When Zr8NbMoGa6 (I-42m) is calculated with HSE06, the formation energy is -0.55 eV/atom.
When Ni6SiS2 (I4mm) is calculated with PBEsol, the formation energy is -0.46 eV/atom.
We ran WC on ZrCoHg (P-62m, hexagonal) (remark: doubtful: it includes the strain energy of another functional's geometry) and found that its formation energy is -0.18 eV/atom.
We ran MACE-MPA-0 (machine-learned potential) on HfRh3In2 (Cmmm) (remark: doubtful: it relaxed to a cell whose proportions differ from the given one's by over 8%) and found that its formation energy is -0.67 eV/atom.
We ran PBEsol on In2AlPAs2 (Pm, monoclinic) and found that its formation energy is -0.28 eV/atom.
We ran MACE-MPA-0 (machine-learned potential) on W2Pt4Ni3 (C2/m, monoclinic) and found that its formation energy is -0.26 eV/atom.
We ran PBEsol on Sc2ZrO (P6_3/mmc, hexagonal) and found that its formation energy is -1.55 eV/atom.
We ran PBEsol on Mg3Zn2CdS3Se3 (Cm, monoclinic) and found that its formation energy is -0.99 eV/atom.
When Ba7Sr4Ca (P-3m1, trigonal) is calculated with r2SCAN+D3(BJ)-ATM (remark: doubtful: it includes the strain energy of another functional's geometry), the formation energy is 0.02 eV/atom.
We ran SG4 on CaMgIn (P-62m, hexagonal) (remark: doubtful: it includes the strain energy of another functional's geometry) and found that its formation energy is -0.34 eV/atom.
When Hf2MoSi2 (P4/mbm) is calculated with r2SCAN+SOC, the formation energy is -0.82 eV/atom.
We ran LDA on Ag8Sn (I4/mmm, tetragonal) (remark: doubtful: it includes the strain energy of another functional's geometry) and found that its formation energy is 0.02 eV/atom.
We ran MACE-MPA-0 (machine-learned potential) on Mn3Fe2Ge3 (P6_3/mcm, hexagonal) and found that its formation energy is -0.10 eV/atom.
When CaMgO4 (P2_1/c, monoclinic) is calculated with r²SCAN, the formation energy is -2.02 eV/atom.
When Ag2Hg4InGaSe8 (Pm, monoclinic) is calculated with PBEsol, the formation energy is -0.29 eV/atom.
We ran r²SCAN on La2CoRh3Pt6 (C2/m, monoclinic) (remark: not the ground state) and found that its formation energy is -0.65 eV/atom.
When SrMg2Cu2Sn2 (R-3m, rhombohedral) is calculated with PBEsol, the formation energy is -0.32 eV/atom.
We ran r²SCAN on CoSn4 (I4_1/acd, tetragonal) and found that its formation energy is 0.07 eV/atom.
When Sc4RuZn (P4/mmm, tetragonal) is calculated with PBEsol, the formation energy is -0.32 eV/atom.
We ran PBEsol on CsAcS2 (R-3m, rhombohedral) and found that its formation energy is -1.91 eV/atom.
When InGeTe3 (P2_1/m, monoclinic) is calculated with PBEsol, the formation energy is -0.11 eV/atom.
When UTcC2 (Pnma, orthorhombic) is calculated with MACE-MPA-0 (machine-learned potential), the formation energy is -0.24 eV/atom.
We ran r²SCAN on Cu2HgSnS2Se2 (P1) and found that its formation energy is -0.35 eV/atom.
We ran r²SCAN on CaAg2Zn2 (I4/mmm, tetragonal) and found that its formation energy is -0.19 eV/atom.
When LiBa4B3N6 (Im-3m) is calculated with LDA (remark: doubtful: it includes the strain energy of another functional's geometry), the formation energy is -1.39 eV/atom.
We ran r²SCAN on TiRh3 (P6_3/mmc, hexagonal) and found that its formation energy is -0.65 eV/atom.
When GaAlAsSb (R3m, rhombohedral) is calculated with HSE06 (remark: doubtful: it includes the strain energy of another functional's geometry), the formation energy is -0.37 eV/atom.
When MnFe2Pt8 (C2/m, monoclinic) is calculated with HSE06 (remark: doubtful: it includes the strain energy of another functional's geometry), the formation energy is -0.47 eV/atom.
When PbN3Br (Pnma, orthorhombic) is calculated with r²SCAN, the formation energy is -0.07 eV/atom.
We ran PBEsol on Ag5In4 (P-1, triclinic) and found that its formation energy is -0.01 eV/atom.
When V7Cr (I4/mmm, tetragonal) is calculated with r2SCAN+rVV10, the formation energy is 0.02 eV/atom.
When HfMoZr4N6 (Pm, monoclinic) is calculated with PBEsol, the formation energy is -1.66 eV/atom.